At the DFT (PBE) level, a sheet of CaPb$_3$I$_8$ (biaxially strained in plane by +3%) shows a calculated band gap E$_g$ of 2.6 eV.
According to WC, Pd2Au2In3Sn (Amm2) (+2.4% uniaxial strain along [001]) has a density of states within about 0.4 eV of the Fermi energy of 0.329 states/eV per atom.
At the DFT (PBE) level, Ba$_2$SnTiO$_6$ (Fm$\bar{3}$m) (under biaxial strain of +1% in the (001) plane) shows an atomic volume of 14 A^3/atom.
At the DFT (PBE) level, a sheet of GeSe (remark: without LO-TO splitting) shows a highest optical phonon frequency at Γ of 237 1/cm.